DFT results

crystal; symmetry; system; theory; volume [Å³/atom]
La5BaTe8; #82; -; SevenNet-0 (machine-learned potential); 33.7
ZnGaInO4; #160; +1.5% biaxial strain in the (10-10) plane; HSE06; 11.9